Crystal; Case; Functional; Remark; Average length of the stretching bonds [angstrom]
(101)-oriented alpha-cristobalite SiO2 with 4.9 Q3 Si-OH surface sites per nm²; band of the O-H stretch of weakly hydrogen-bonded OH bonded to Si (2 modes per cell) at the reacting site after the step O-SiMe3* + ZrCl4 → O-ZrCl3* + SiMe3Cl (earlier: SiMe3(NMe2) binds at O-H and loses NMe2 as HNMe2), in-plane cell area of 1.6 nm²; GGA-PBEsol; the product may have lower forms; 0.978